First-principles data

With r2SCAN-D4//ωB97X-D3(BJ), we obtain for the gas-phase ion-pair formation e⁻ + SbH(NEtMe)2 → Sb(NEtMe)2⁺ + H⁻ + e⁻ (remark: not checked against measurements) a thermochemical onset at 0 K of 7.74 eV. Calculations on gaseous AsOBr3 (name: tribromooxoarsenic) with binary-encounter-Bethe (BEB) theory on G0W0 levels//ωB97X-D3(BJ) (remark: this method missed its lab check) yield a peak total electron-impact ionisation cross-section of 16.8 Å². With r2SCAN on r2SCAN+rVV10 geometries, we obtain for a surface C atom (bonded to 3 C, and to Mo of the adsorbate; 0.1 Å above the adsorbate-free surface's top heavy atom) beside the adsorbed product of the step C-H* + MoO2Cl2 → C-MoO2Cl* + HCl on diamond(111) with a full monolayer of H, one on each top C (at a coverage of 1.14/nm²) (remark: the product may have lower forms) a Bader atomic charge q(C) in the electronic ground state of -0.32 e and a Bader charge on C in the core-hole state, including the charge of the hole of -1.09 e. Calculations on a recoiling Al atom in Al2O3 (corundum structure, bonded to 6 O, 190-atom cell at 0 K, kicked along [0.22 -0.47 0.25 1], 41° from pointing at a bonded neighbour, on a line that passes 0.7 Å from the Al atom 2.6 Å ahead, one trajectory after a recoil of 39.1 eV) with r2SCAN molecular dynamics yield a recoil atom kinetic energy after 3.36 fs of 35.08 eV, a recoil atom kinetic energy after 4.73 fs of 30.67 eV, a recoil atom kinetic energy after 7.62 fs of 18.08 eV, a recoil atom kinetic energy after 11.16 fs of 6.04 eV, a recoil atom kinetic energy after 15.93 fs of 1.35 eV and a recoil atom kinetic energy after 24.04 fs of 0.94 eV. With binary-encounter-Bethe (BEB) theory on G0W0 levels//ωB97X-D3(BJ), we obtain for gaseous Ir(PF3)4 (name: tetrakis(trifluorophosphine)iridium) (remark: not checked against measurements) a peak total electron-impact ionisation cross-section of 29.3 Å² and an electron energy at the peak of the ionisation cross section of 102 eV. With r2SCAN meta-GGA, we obtain for ruthenium monosilicide in Pm3̄m (relaxed (110)[001] shear, constant hydrostatic P = 8 GPa, stress and strain measured from the pressurized state) (remark: past the first instability in r2SCAN) a min. phonon freq. (14% shear strain, small-supercell q-points, excl. Γ acoustic modes, imaginary if < 0) of -1.80 THz and a min. phonon freq. (24.5% shear strain, small-supercell q-points, excl. Γ acoustic modes, imaginary if < 0) of -4.62 THz. Calculations on Ir(100) with adsorbed CHCHCH with optB88-vdW//rev-vdW-DF2 (remark: the same calculation in rev-vdW-DF2 missed its lab check) yield a formation energy relative to CH₄(g) and H₂(g) of 1.67 eV. Calculations on oxygen interstitial near the interface between monoclinic HfO₂(001) and amorphous SiO₂ (2.3 Å into the monoclinic HfO2 from interface 2, bonded to 3 Hf at charge 0, bonded to 3 Hf at charge -2) with HISS (remark: one site in one model; shallow levels aren't counted; the defect moves or rebonds away from this site; its depth differs with its charge) yield a stable charge state (EF at VBM of monoclinic HfO₂) of 0.00 e and a q_stable (EF at CBM of m-HfO₂) of -2 e. With optB86b-vdW on r2SCAN geometries, we obtain for Cr diffusion via vacancies in tungsten semicarbide in P3̄1m (at a W lattice site with a paired W vacancy, rich limits bounded by the pure elements or by spontaneously forming vacancies, no competing compounds included) (remark: the same calculation in r2SCAN missed its lab check; diffusion in real samples may be far faster) an Ea for diffusion, equilibrium cv, W-rich of 3.99 eV and an Ea for diffusion, equilibrium cv, C-rich of 3.91 eV. With r2SCAN meta-GGA, we obtain for interstitial O paired with Mn substituting for Co in cobalt in Fm3̄m (cell with 108 lattice sites, defect–defect distance 1.94 Å, 4 bridging host atoms, O 5-fold coordinated to Co) (remark: the functionals find different magnetic states) a local magnetic moment on Mn of 3.43 Bohr magnetons and a local magnetic moment on O of 0.14 Bohr magnetons. With r2SCAN+rVV10//rev-vdW-DF2, we obtain for BeCl₂ sublimation (framework structure with I41/acd symmetry and 16 formula units per primitive cell) (remark: the same calculation in rev-vdW-DF2 missed its lab check on differences between like compounds) a ΔE_sub (static, no vibrations) of 139.7 kJ mol⁻¹ and a sublimation enthalpy ΔH_sub at 298 K of 136.6 kJ mol⁻¹. Calculations on Ca on Ga's site with added H near the interface of Al2O3 on GaN(0001) (3.3 Å from the Al₂O₃/Ga-face GaN(0001) interface (interface 1), on the GaN side) with HISS (remark: one site in one model; shallow levels aren't counted; its depth differs with its charge) yield a stable charge state at the VBM of GaN of 2 e and a most stable defect charge when the Fermi energy is at the bottom of the GaN conduction band of 0.00 e.